compound & symmetry & system & functional & remark & result \\
\hline
ordered Hf₀.₅Zr₀.₅Ni₃ & P-6m2 & - & rSCAN & - & calculated band gap 0.00 eV \\
vanadium(III) nitride & P6₃mc & in the unit cell of AlN & DFT-r2SCAN & - & elastic constant C44 46.46 GPa \\
GST225 & Cm & (100)-plane biaxial strain: +3.6% & DFT-PBEsol & - & volume 31.4 Å³ per atom \\
TaAl₅ & R-3c & uniaxial strain ∥ [0001]: +2.25%, transverse dimensions constant & EAM (force field) & doubtful: it relaxed to a cell whose proportions differ from the given one's by over 8% & energy relative to the unstrained cell 2.401 meV/atom; uniaxial stress, positive in tension 1.988 GPa \\
MgCoO₂ & Cm & (100)-plane biaxial strain: -1% & MACE-MPA-0 (machine-learned potential) & - & volume 12.1 Å³ per atom \\
ordered Ge₀.₅Si₀.₅O₂ & C2 & under 4 GPa pressure & DFT-PBEsol & - & lattice constant a 4.651 Å; lattice constant b 8.735 Å; lattice constant c 8.019 Å; density 3.359 g/cm³; mean distance to the nearest neighbour 1.644 Å \\
B2NAs & P3m1 & on the lattice of B2NP & DFT-PBEsol & - & density of states within about 0.2 eV of the Fermi level 0.086 states/eV per atom \\
Ba₂AlTaSe₆ & P4/mmm & - & PET-OMat-S (machine-learned potential) & - & elastic constant C44 26.90 GPa \\
RuCuNb₂ & P4/mmm & - & TPSS & - & density of states within about 0.2 eV of the Fermi level 0.770 states/eV per atom; mean Fermi velocity 3.341 10⁵ m/s \\
Fe₂Co₃Ni₃ & P-4m2 & - & SevenNet-l3i5 (machine-learned potential) & - & volume 11.0 Å³ per atom \\
Pb₃ZrNb₂O₉ & Cmmm & - & DFT-PBEsol & - & volume 13.5 Å³ per atom \\
SnSeTe & P-3m1 & - & PBE+D3(BJ) & - & density of states within about 0.2 eV of the Fermi level 0.456 states/eV per atom \\